Simulation summary

KCu4As2 (space group R-3m)
functional: DFT-PBE
magnetic moment per atom: 0.00 μB per atom

PtSnI6 (space group R3)
functional: DFT-PBE
magnetic moment per atom: 0.00 μB per atom

ScBeGe (space group P63/mmc)
functional: DFT-PBE
magnetic moment per atom: 0.00 μB per atom

Li9Fe5F20 (space group C2)
functional: r²SCAN+U
remark: the magnetic order is undecided
magnetic moment per atom: 0.32 μB per atom

silicon (space group P21/m)
functional: DFT-r2SCAN
magnetic moment per atom: 0.00 μB per atom

YGaF6 (space group Fm-3m)
functional: r²SCAN0
magnetic moment per atom: 0.00 μB per atom

Sc2NiSi2 (space group C2/m)
functional: DFT-PBE
magnetic moment per atom: 0.08 μB per atom

Li3Mg2Hg2 (space group R-3m)
functional: DFT-r2SCAN
magnetic moment per atom: 0.00 μB per atom

farringtonite Mg3(PO4)2 (space group P21/c)
functional: r²SCAN+rVV10
magnetic moment per atom: 0.00 μB per atom

LaInGaH (space group P-6m2)
functional: DFT-r2SCAN
magnetic moment per atom: 0.00 μB per atom

CoCN2 (space group P63/mmc)
functional: DFT-r2SCAN
magnetic moment per atom: 0.00 μB per atom

Li2ZnIn2S5 (space group P-1)
functional: r²SCAN+rVV10
magnetic moment per atom: 0.00 μB per atom

Mn4NiSb5 (space group P-6m2)
functional: DFT-r2SCAN
magnetic moment per atom: 1.50 μB per atom

CeMgCo4 (space group F-43m)
functional: DFT-PBE
magnetic moment per atom: 0.63 μB per atom

Rb4SiS4 (space group P-421c)
functional: DFT-PBE
magnetic moment per atom: 0.00 μB per atom

CaEuTh2P4 (space group R-3m)
functional: DFT-r2SCAN
remark: the magnetic order is undecided
magnetic moment per atom: 0.00 μB per atom

PbHgF6 (space group P312)
functional: DFT-r2SCAN
magnetic moment per atom: 0.00 μB per atom

NH4ClO2 (space group P-421m)
functional: r²SCAN+D4
magnetic moment per atom: 0.00 μB per atom

Rb2KLuBr6 (space group P21/c)
functional: r²SCAN+rVV10
magnetic moment per atom: 0.00 μB per atom

Ba2MgBiSb (space group Cmc21)
functional: DFT-HSE06
magnetic moment per atom: 0.00 μB per atom

double perovskite NaLaMgTeO6
functional: DFT-r2SCAN
magnetic moment per atom: 0.00 μB per atom

BaSrBe4As4 (space group P4/mmm)
functional: DFT-r2SCAN
magnetic moment per atom: 0.00 μB per atom

CuMnVO4 (space group Cmcm)
functional: r²SCAN+rVV10
magnetic moment per atom: 0.00 μB per atom

beta-sodium aluminate
functional: r²SCANh
magnetic moment per atom: 0.00 μB per atom

La5HgN2 (space group Cmmm)
functional: DFT-r2SCAN
magnetic moment per atom: 0.00 μB per atom

FeGe2AsO8 (space group Immm)
functional: r²SCAN+U
magnetic moment per atom: 0.00 μB per atom

NiFeO2(OH)2 (space group Fdd2)
functional: DFT-r2SCAN
magnetic moment per atom: 0.25 μB per atom

Tl2TiWO6 (space group R3m)
functional: DFT-HSE06
magnetic moment per atom: 0.00 μB per atom

TiRuP (space group Pnma)
functional: DFT-r2SCAN
magnetic moment per atom: 0.00 μB per atom

ZrFeRh2 (space group Fm-3m)
functional: DFT-r2SCAN
magnetic moment per atom: 1.00 μB per atom

CsAg (space group Fm-3m)
functional: DFT-r2SCAN
magnetic moment per atom: 0.00 μB per atom

CeTi2B6 (space group P6/mmm)
functional: DFT-PBE
magnetic moment per atom: 0.00 μB per atom